Calculated properties

According to r2SCAN+rVV10, CuSi2P3 (space group Cmc21) has a m*_DOS,e of 1.21 m₀, a minimum directional electron effective mass of 0.37 m₀, a heaviest principal electron mass of 0.40 m₀, an interband spacing to the next-higher band at the electron band edge of 0.04 eV, a hole density-of-states effective mass of 1.08 m₀ and a hole effective mass in the lightest direction of 0.42 m₀.

According to r2SCAN, chalcopyrite CdGeP2 has a m*_DOS,e of 0.11 m₀, a minimum directional electron effective mass of 0.10 m₀, a heaviest principal electron mass of 0.12 m₀, an interband spacing to the next-higher band at the electron band edge of 0.41 eV, a hole density-of-states effective mass of 0.35 m₀ and a hole effective mass in the lightest direction of 0.22 m₀.

At the r2SCAN+D4 level, triclinic TaTe4I (space group P-1) shows a m*_DOS,e of 2.40 m₀, a minimum energy separation to the next conduction band for states near the CBM of 0.57 eV, a minimum directional electron effective mass of 0.46 m₀, a heaviest principal electron mass of 2.55 m₀, an interband spacing to the next-higher band at the electron band edge of 1.15 eV and a hole density-of-states effective mass of 0.84 m₀.

At the r2SCAN+rVV10 level, tetragonal SiTe2 (space group I-42d) shows a m*_DOS,e of 0.73 m₀, a minimum directional electron effective mass of 0.43 m₀, a heaviest principal electron mass of 0.55 m₀, an interband spacing to the next-higher band at the electron band edge of 0.12 eV, a hole density-of-states effective mass of 0.51 m₀ and a hole effective mass in the lightest direction of 0.36 m₀.